{"compound": "orthorhombic Ho2GaSe", "space_group": "#63", "method": "r2SCAN", "density [g/cm³]": 8.57, "energy above competing phases [meV/atom]": -11, "states at Fermi level [per eV per atom]": 0.36}
{"compound": "monoclinic Li5InSe4", "space_group": "#11", "method": "r²SCAN+rVV10", "net magnetic moment [μB/atom]": 0.00}